crystal & space group & functional & remark & E$_{form}$ [eV per atom] \\
\hline
K2SnI6 & P21/c & r2SCAN+D3(BJ) & doubtful: it includes the strain energy of another functional's geometry & -1.2 \\